Relaxed structures from a DFT study of C on Al's site at the threading edge (a-type) dislocation in AlN (P63mc)

They can include metastable forms and reference structures, such as a clean host or a free molecule. Learned potentials proposed many of the starting structures, and made any amorphous part.

The defect in the dipole's cell (Al339CN340, net moment 1 μB), relaxed in r2SCAN:
680
Lattice="26.4386 0 -0.0002 1.6211 26.9622 -0.0001 0 0 9.9566" pbc="T T T"
Al 22.258 16.196 0.008
Al 25.149 16.239 0.011
Al 26.223 19.296 0.009
Al 23.761 21.719 0
C 23.706 18.287 0.076
N 23.701 18.558 1.351
N 9.005 9.061 1.821
N 18.882 0.212 1.9
N 22.149 0.154 1.899
N 25.431 0.217 1.9
N 2.326 0.388 1.897
N 15.566 0.392 1.896
N 5.657 0.569 1.898
N 12.249 0.579 1.897
N 8.957 0.659 1.899
N 20.545 2.831 1.895
N 23.776 2.823 1.895
N 0.601 2.905 1.897
N 17.297 2.925 1.897
N 3.919 3.071 1.898
N 13.995 3.101 1.898
N 7.284 3.286 1.9
N 10.639 3.308 1.901
N 18.995 5.539 1.893
N 22.174 5.484 1.892
N 25.358 5.508 1.893
N 2.14 5.616 1.897
N 15.788 5.668 1.898
N 5.433 5.828 1.904
N 12.501 5.887 1.906
N 8.992 6.248 1.93
N 20.665 8.205 1.884
N 23.727 8.178 1.884
N 17.628 8.32 1.884
N 26.784 8.251 1.884
N 3.351 8.425 1.881
N 14.647 8.506 1.88
N 6.236 8.715 1.858
N 11.784 8.784 1.855
N 22.212 10.89 1.877
N 25.2 10.915 1.877
N 19.239 10.996 1.878
N 1.716 11.078 1.878
N 16.305 11.191 1.879
N 4.616 11.341 1.874
N 13.403 11.416 1.871
N 7.506 11.61 1.858
N 10.502 11.636 1.857
N 23.703 13.573 1.869
N 20.758 13.653 1.869
N 26.637 13.716 1.872
N 17.856 13.882 1.878
N 3.088 13.996 1.879
N 14.939 14.086 1.876
N 6.011 14.224 1.872
N 9.005 14.314 1.869
N 12.004 14.264 1.87
N 22.248 16.242 1.855
N 25.154 16.288 1.864
N 19.408 16.563 1.876
N 1.553 16.652 1.885
N 16.483 16.764 1.876
N 4.493 16.864 1.878
N 13.525 16.919 1.875
N 7.491 16.978 1.876
N 10.516 16.995 1.875
N 21.079 19.24 1.852
N 26.33 19.301 1.877
N 18.144 19.424 1.867
N 2.855 19.49 1.874
N 5.901 19.617 1.88
N 15.133 19.566 1.877
N 8.986 19.674 1.881
N 12.072 19.655 1.88
N 23.791 21.679 1.93
N 20.208 21.959 1.864
N 27.294 22 1.883
N 16.942 22.146 1.883
N 4.137 22.183 1.89
N 7.358 22.294 1.889
N 10.552 22.325 1.888
N 13.738 22.273 1.887
N 22.104 24.443 1.91
N 25.433 24.466 1.908
N 2.359 24.677 1.897
N 18.749 24.653 1.895
N 15.449 24.839 1.893
N 5.673 24.851 1.894
N 8.943 24.954 1.894
N 12.19 24.95 1.893
Al 22.278 18 2.415
Al 25.129 18.053 2.428
Al 18.906 2.021 2.474
Al 22.157 1.962 2.475
Al 25.418 2.022 2.475
Al 2.289 2.182 2.476
Al 15.613 2.19 2.475
Al 5.63 2.37 2.476
Al 12.287 2.386 2.474
Al 8.964 2.474 2.475
Al 20.572 4.629 2.477
Al 23.769 4.62 2.477
Al 0.55 4.699 2.478
Al 17.364 4.724 2.477
Al 3.822 4.859 2.481
Al 14.104 4.894 2.479
Al 7.171 5.071 2.504
Al 10.741 5.106 2.495
Al 19.108 7.335 2.481
Al 22.188 7.278 2.48
Al 25.279 7.301 2.481
Al 1.914 7.407 2.483
Al 16.062 7.463 2.482
Al 4.923 7.595 2.485
Al 13.083 7.652 2.483
Al 7.767 7.907 2.487
Al 10.278 7.954 2.493
Al 20.696 9.994 2.48
Al 23.714 9.965 2.481
Al 26.726 10.04 2.482
Al 17.711 10.117 2.479
Al 3.251 10.221 2.48
Al 14.774 10.308 2.477
Al 6.152 10.496 2.474
Al 11.878 10.556 2.473
Al 9.012 10.76 2.472
Al 22.21 12.663 2.48
Al 25.207 12.689 2.481
Al 19.245 12.782 2.478
Al 1.721 12.864 2.48
Al 16.331 12.993 2.475
Al 4.62 13.132 2.477
Al 13.417 13.204 2.474
Al 7.53 13.363 2.477
Al 10.494 13.386 2.476
Al 23.711 15.321 2.493
Al 20.744 15.417 2.49
Al 26.668 15.482 2.496
Al 17.876 15.684 2.475
Al 3.094 15.792 2.48
Al 14.956 15.881 2.475
Al 6.023 16 2.479
Al 12.002 16.039 2.476
Al 9.008 16.085 2.477
Al 19.527 18.367 2.468
Al 1.455 18.454 2.482
Al 16.59 18.563 2.469
Al 4.417 18.652 2.475
Al 13.578 18.706 2.472
Al 7.459 18.761 2.474
Al 10.525 18.778 2.473
Al 21.711 20.941 2.514
Al 25.721 21.025 2.475
Al 18.497 21.198 2.459
Al 2.562 21.263 2.464
Al 5.78 21.4 2.47
Al 12.13 21.442 2.47
Al 15.3 21.351 2.466
Al 8.963 21.46 2.471
Al 23.772 23.536 2.466
Al 20.365 23.737 2.468
Al 27.17 23.782 2.47
Al 17.053 23.933 2.467
Al 4.056 23.969 2.471
Al 7.329 24.084 2.471
Al 10.565 24.117 2.471
Al 13.794 24.064 2.469
Al 22.13 26.271 2.475
Al 25.416 26.289 2.472
Al 18.807 26.45 2.472
Al 2.314 26.47 2.473
Al 5.645 26.646 2.472
Al 15.493 26.637 2.471
Al 8.943 26.754 2.472
Al 12.209 26.752 2.471
N 7.733 7.826 4.342
N 10.306 7.855 4.343
N 9.014 10.73 4.329
N 22.299 18.017 4.262
N 25.097 18.086 4.278
N 18.905 2.042 4.386
N 22.158 1.983 4.386
N 25.423 2.051 4.385
N 2.293 2.216 4.386
N 15.611 2.217 4.386
N 5.637 2.402 4.39
N 12.283 2.413 4.39
N 8.965 2.499 4.391
N 20.574 4.643 4.381
N 23.769 4.636 4.381
N 0.548 4.72 4.382
N 17.369 4.738 4.382
N 3.82 4.884 4.386
N 14.11 4.913 4.387
N 7.196 5.111 4.393
N 10.731 5.134 4.394
N 19.115 7.333 4.373
N 22.189 7.281 4.373
N 25.275 7.304 4.373
N 1.901 7.404 4.371
N 16.08 7.451 4.371
N 4.893 7.575 4.364
N 13.117 7.624 4.364
N 20.695 9.987 4.368
N 23.715 9.962 4.369
N 26.729 10.033 4.369
N 17.709 10.102 4.368
N 3.256 10.205 4.368
N 14.771 10.285 4.366
N 6.157 10.469 4.356
N 11.876 10.525 4.354
N 22.211 12.659 4.363
N 25.211 12.686 4.365
N 19.239 12.768 4.365
N 1.73 12.853 4.368
N 16.319 12.967 4.367
N 4.635 13.11 4.365
N 13.405 13.18 4.362
N 7.54 13.342 4.353
N 10.489 13.366 4.352
N 23.715 15.331 4.362
N 20.752 15.415 4.365
N 26.66 15.489 4.373
N 17.861 15.65 4.363
N 3.104 15.768 4.368
N 14.944 15.858 4.366
N 6.032 15.983 4.364
N 11.994 16.024 4.363
N 9.009 16.072 4.362
N 19.491 18.314 4.352
N 1.467 18.426 4.369
N 16.575 18.542 4.366
N 4.425 18.64 4.371
N 13.571 18.697 4.369
N 7.461 18.757 4.37
N 10.523 18.774 4.37
N 21.575 20.89 4.38
N 25.837 21.049 4.395
N 18.465 21.198 4.384
N 2.586 21.271 4.387
N 5.785 21.41 4.381
N 12.129 21.449 4.377
N 15.293 21.356 4.379
N 8.963 21.469 4.378
N 23.799 23.561 4.391
N 20.363 23.762 4.388
N 27.187 23.824 4.389
N 4.063 23.998 4.385
N 17.049 23.957 4.383
N 7.332 24.106 4.383
N 10.565 24.135 4.381
N 13.792 24.084 4.382
N 22.131 26.289 4.392
N 25.424 26.322 4.389
N 2.323 26.51 4.386
N 18.803 26.48 4.386
N 5.651 26.679 4.387
N 15.488 26.665 4.386
N 8.946 26.78 4.386
N 12.207 26.776 4.385
Al 5.424 5.837 4.942
Al 12.519 5.892 4.938
Al 9.001 6.303 4.862
Al 9.009 9.001 4.941
Al 18.88 0.233 4.96
Al 22.151 0.174 4.963
Al 25.438 0.249 4.961
Al 2.331 0.422 4.963
Al 15.564 0.417 4.961
Al 5.661 0.596 4.961
Al 12.248 0.601 4.96
Al 8.958 0.679 4.959
Al 20.545 2.847 4.962
Al 23.777 2.842 4.963
Al 0.603 2.93 4.961
Al 17.298 2.944 4.96
Al 3.92 3.099 4.96
Al 13.997 3.123 4.958
Al 7.286 3.315 4.953
Al 10.64 3.33 4.953
Al 19 5.545 4.961
Al 22.174 5.492 4.963
Al 25.355 5.519 4.962
Al 2.132 5.629 4.958
Al 15.8 5.674 4.956
Al 20.665 8.201 4.966
Al 23.726 8.177 4.966
Al 26.781 8.247 4.967
Al 17.632 8.309 4.965
Al 3.347 8.413 4.966
Al 14.654 8.486 4.964
Al 6.241 8.682 4.956
Al 11.78 8.744 4.955
Al 22.21 10.882 4.969
Al 25.204 10.908 4.97
Al 19.232 10.982 4.967
Al 1.726 11.064 4.969
Al 16.295 11.168 4.965
Al 4.632 11.317 4.964
Al 13.392 11.39 4.963
Al 7.522 11.58 4.961
Al 10.494 11.606 4.961
Al 20.753 13.644 4.971
Al 23.704 13.573 4.972
Al 26.644 13.711 4.974
Al 17.839 13.855 4.965
Al 3.108 13.972 4.967
Al 14.924 14.062 4.964
Al 6.029 14.202 4.966
Al 11.993 14.244 4.964
Al 9.008 14.297 4.963
Al 22.258 16.296 4.957
Al 25.138 16.349 4.962
Al 19.382 16.533 4.965
Al 1.575 16.633 4.971
Al 16.471 16.744 4.964
Al 4.505 16.848 4.969
Al 13.516 16.905 4.966
Al 7.496 16.969 4.967
Al 10.514 16.986 4.966
Al 23.663 19.013 4.975
Al 21.022 19.187 4.956
Al 26.349 19.28 4.963
Al 18.132 19.409 4.968
Al 2.863 19.485 4.977
Al 5.904 19.617 4.97
Al 15.129 19.56 4.966
Al 8.986 19.675 4.967
Al 12.071 19.654 4.966
Al 23.982 21.718 4.988
Al 20.175 21.961 4.983
Al 27.345 22.039 4.984
Al 4.148 22.206 4.969
Al 16.933 22.16 4.966
Al 7.361 22.31 4.966
Al 10.552 22.338 4.964
Al 13.736 22.285 4.964
Al 22.11 24.452 4.959
Al 25.447 24.504 4.962
Al 2.366 24.716 4.966
Al 18.751 24.677 4.962
Al 5.677 24.88 4.964
Al 15.449 24.862 4.962
Al 8.946 24.975 4.963
Al 12.19 24.969 4.962
N 6.236 8.715 6.836
N 11.784 8.784 6.833
N 9.005 9.061 6.799
N 13.402 11.415 6.849
N 7.506 11.61 6.837
N 10.501 11.635 6.835
N 23.702 13.589 6.847
N 9.005 14.313 6.847
N 12.003 14.263 6.848
N 22.253 16.297 6.835
N 25.136 16.364 6.843
N 23.652 19.03 6.783
N 18.88 0.217 6.876
N 22.151 0.16 6.878
N 25.436 0.226 6.877
N 2.326 0.389 6.876
N 15.567 0.39 6.875
N 5.657 0.569 6.876
N 12.25 0.578 6.876
N 8.957 0.658 6.877
N 20.544 2.833 6.873
N 23.777 2.826 6.874
N 0.602 2.908 6.875
N 17.297 2.927 6.874
N 3.919 3.071 6.876
N 13.995 3.101 6.876
N 7.284 3.286 6.878
N 10.64 3.308 6.879
N 18.995 5.54 6.871
N 22.174 5.485 6.87
N 25.359 5.509 6.871
N 2.14 5.618 6.876
N 15.788 5.669 6.876
N 5.432 5.828 6.883
N 12.502 5.887 6.884
N 8.992 6.248 6.909
N 20.665 8.206 6.862
N 23.727 8.181 6.863
N 17.628 8.321 6.863
N 26.783 8.253 6.863
N 3.351 8.428 6.859
N 14.647 8.506 6.858
N 22.213 10.895 6.855
N 25.199 10.921 6.855
N 19.24 10.999 6.857
N 1.713 11.083 6.857
N 16.305 11.19 6.857
N 4.616 11.341 6.852
N 20.762 13.661 6.851
N 26.629 13.732 6.855
N 17.853 13.878 6.857
N 3.089 13.995 6.858
N 14.937 14.084 6.854
N 6.011 14.223 6.85
N 19.39 16.554 6.854
N 1.564 16.651 6.858
N 16.477 16.762 6.855
N 4.495 16.863 6.856
N 13.522 16.919 6.854
N 7.491 16.978 6.854
N 10.516 16.995 6.854
N 21.02 19.194 6.853
N 26.358 19.282 6.86
N 18.128 19.417 6.859
N 2.863 19.487 6.866
N 5.904 19.616 6.862
N 15.127 19.565 6.859
N 8.986 19.674 6.86
N 12.071 19.655 6.86
N 23.85 21.796 6.895
N 20.247 21.936 6.889
N 27.291 21.998 6.891
N 16.951 22.141 6.872
N 4.136 22.182 6.874
N 7.358 22.294 6.869
N 10.552 22.325 6.867
N 13.74 22.272 6.868
N 22.111 24.459 6.88
N 25.444 24.494 6.883
N 18.757 24.648 6.875
N 2.359 24.679 6.878
N 15.452 24.838 6.872
N 5.673 24.852 6.874
N 8.943 24.954 6.873
N 12.191 24.95 6.872
Al 9.011 10.76 7.45
Al 23.711 15.349 7.44
Al 20.753 15.436 7.439
Al 26.649 15.513 7.441
Al 22.329 18.049 7.416
Al 25.038 18.134 7.415
Al 21.922 20.868 7.371
Al 25.656 21 7.435
Al 18.529 21.187 7.437
Al 15.307 21.35 7.446
Al 12.132 21.442 7.449
Al 20.388 23.726 7.441
Al 17.06 23.93 7.446
Al 13.796 24.064 7.449
Al 22.127 26.281 7.447
Al 18.81 26.447 7.449
Al 15.495 26.635 7.45
Al 18.904 2.023 7.452
Al 22.157 1.966 7.453
Al 25.421 2.027 7.454
Al 2.289 2.183 7.454
Al 15.614 2.189 7.453
Al 5.63 2.371 7.454
Al 12.287 2.385 7.453
Al 8.964 2.474 7.453
Al 20.571 4.631 7.455
Al 23.77 4.622 7.455
Al 0.551 4.701 7.457
Al 17.364 4.725 7.455
Al 3.822 4.859 7.459
Al 14.105 4.893 7.457
Al 7.171 5.071 7.483
Al 10.741 5.105 7.474
Al 19.108 7.336 7.459
Al 22.189 7.279 7.458
Al 25.279 7.303 7.459
Al 1.913 7.409 7.462
Al 16.063 7.463 7.46
Al 4.922 7.596 7.463
Al 13.083 7.652 7.462
Al 7.767 7.907 7.465
Al 10.277 7.953 7.472
Al 20.697 9.996 7.457
Al 23.714 9.968 7.458
Al 26.724 10.043 7.459
Al 17.712 10.118 7.457
Al 3.249 10.223 7.457
Al 14.773 10.307 7.455
Al 6.152 10.496 7.452
Al 11.878 10.556 7.452
Al 22.213 12.67 7.455
Al 25.203 12.697 7.456
Al 19.247 12.786 7.455
Al 1.716 12.873 7.455
Al 16.33 12.991 7.454
Al 4.62 13.131 7.455
Al 13.416 13.203 7.452
Al 7.53 13.362 7.455
Al 10.494 13.386 7.455
Al 17.87 15.678 7.454
Al 3.094 15.79 7.457
Al 14.953 15.88 7.452
Al 6.023 15.999 7.456
Al 12.001 16.039 7.454
Al 9.008 16.084 7.455
Al 1.448 18.445 7.458
Al 19.516 18.35 7.456
Al 4.419 18.649 7.457
Al 16.584 18.559 7.451
Al 13.576 18.706 7.452
Al 7.46 18.76 7.454
Al 10.524 18.778 7.453
Al 2.553 21.259 7.45
Al 5.778 21.399 7.451
Al 8.963 21.46 7.451
Al 23.783 23.592 7.453
Al 27.164 23.785 7.451
Al 4.054 23.969 7.451
Al 7.329 24.084 7.451
Al 10.565 24.117 7.45
Al 25.423 26.304 7.452
Al 2.314 26.472 7.453
Al 5.645 26.646 7.452
Al 8.943 26.754 7.451
Al 12.21 26.752 7.45
N 1.901 7.403 9.349
N 16.079 7.452 9.349
N 4.893 7.574 9.342
N 13.117 7.624 9.342
N 7.733 7.826 9.321
N 10.307 7.855 9.322
N 20.693 9.985 9.346
N 23.715 9.96 9.346
N 26.731 10.03 9.346
N 17.708 10.103 9.346
N 3.257 10.204 9.345
N 14.771 10.287 9.345
N 6.157 10.47 9.335
N 11.876 10.526 9.332
N 9.014 10.731 9.308
N 22.208 12.652 9.34
N 25.216 12.676 9.341
N 19.237 12.769 9.341
N 1.735 12.851 9.343
N 16.322 12.972 9.346
N 4.635 13.112 9.343
N 13.407 13.182 9.341
N 7.54 13.343 9.332
N 10.489 13.367 9.331
N 23.717 15.299 9.324
N 20.755 15.415 9.323
N 26.665 15.482 9.328
N 17.881 15.664 9.346
N 3.094 15.774 9.349
N 14.954 15.862 9.345
N 6.027 15.986 9.343
N 11.998 16.026 9.341
N 9.009 16.074 9.34
N 19.639 18.338 9.349
N 16.627 18.544 9.35
N 13.589 18.698 9.349
N 10.525 18.775 9.349
N 21.88 20.954 9.341
N 18.903 2.046 9.364
N 22.159 1.987 9.364
N 25.423 2.05 9.365
N 2.292 2.212 9.365
N 15.611 2.216 9.364
N 5.636 2.4 9.369
N 12.283 2.411 9.369
N 8.965 2.497 9.369
N 20.573 4.644 9.359
N 23.77 4.637 9.359
N 0.549 4.719 9.361
N 17.368 4.739 9.361
N 3.82 4.882 9.365
N 14.11 4.913 9.365
N 7.196 5.111 9.372
N 10.731 5.133 9.373
N 19.114 7.333 9.351
N 22.189 7.28 9.351
N 25.276 7.304 9.351
N 22.512 18.003 9.359
N 24.912 18.06 9.36
N 1.358 18.426 9.355
N 4.388 18.639 9.353
N 7.451 18.757 9.35
N 25.65 21.014 9.374
N 18.54 21.192 9.358
N 2.537 21.263 9.367
N 5.77 21.407 9.36
N 12.135 21.448 9.356
N 15.316 21.353 9.357
N 8.961 21.468 9.356
N 23.769 23.586 9.391
N 20.384 23.773 9.36
N 27.159 23.812 9.367
N 4.052 23.991 9.364
N 17.06 23.951 9.361
N 7.329 24.103 9.361
N 10.566 24.133 9.36
N 13.796 24.08 9.36
N 22.127 26.306 9.369
N 25.421 26.322 9.371
N 2.317 26.502 9.366
N 18.805 26.479 9.364
N 5.649 26.675 9.365
N 15.49 26.662 9.364
N 8.945 26.778 9.364
N 12.208 26.774 9.364
Al 9.001 6.303 9.841
Al 18.878 0.239 9.939
Al 22.15 0.179 9.941
Al 25.435 0.247 9.941
Al 2.327 0.418 9.941
Al 15.566 0.416 9.939
Al 5.66 0.594 9.939
Al 12.249 0.599 9.938
Al 8.958 0.678 9.938
Al 20.545 2.848 9.941
Al 23.778 2.843 9.941
Al 0.602 2.929 9.94
Al 17.296 2.945 9.939
Al 3.919 3.097 9.938
Al 13.997 3.123 9.936
Al 7.285 3.314 9.931
Al 10.64 3.33 9.931
Al 18.999 5.546 9.939
Al 22.174 5.492 9.941
Al 25.356 5.518 9.94
Al 2.132 5.628 9.936
Al 15.8 5.675 9.934
Al 5.423 5.836 9.92
Al 12.519 5.892 9.916
Al 20.665 8.199 9.944
Al 23.726 8.175 9.945
Al 26.782 8.244 9.945
Al 17.631 8.31 9.943
Al 3.347 8.412 9.944
Al 14.655 8.488 9.943
Al 6.241 8.682 9.934
Al 11.78 8.744 9.934
Al 9.009 9.002 9.92
Al 22.208 10.876 9.947
Al 25.207 10.9 9.948
Al 19.231 10.981 9.945
Al 1.728 11.061 9.946
Al 16.296 11.17 9.943
Al 4.632 11.318 9.942
Al 13.392 11.391 9.941
Al 7.522 11.581 9.939
Al 10.494 11.606 9.939
Al 23.706 13.544 9.95
Al 20.75 13.636 9.945
Al 26.652 13.698 9.947
Al 17.843 13.861 9.943
Al 3.109 13.974 9.946
Al 14.926 14.064 9.943
Al 6.029 14.203 9.944
Al 11.994 14.244 9.943
Al 9.009 14.298 9.942
Al 19.409 16.547 9.946
Al 16.483 16.745 9.945
Al 4.498 16.848 9.949
Al 13.522 16.905 9.945
Al 7.493 16.969 9.946
Al 10.516 16.987 9.944
Al 21.212 19.249 9.943
Al 18.21 19.404 9.938
Al 2.805 19.475 9.945
Al 5.885 19.615 9.946
Al 15.158 19.557 9.943
Al 8.983 19.674 9.945
Al 12.079 19.653 9.944
Al 20.265 21.968 9.903
Al 27.262 22.017 9.931
Al 4.123 22.196 9.943
Al 16.967 22.151 9.935
Al 7.354 22.306 9.943
Al 10.554 22.335 9.942
Al 13.747 22.281 9.94
Al 22.107 24.48 9.942
Al 25.429 24.499 9.945
Al 2.353 24.703 9.942
Al 18.759 24.674 9.938
Al 5.671 24.874 9.942
Al 15.454 24.857 9.939
Al 8.945 24.972 9.941
Al 12.192 24.967 9.94
Al 1.561 16.633 9.952
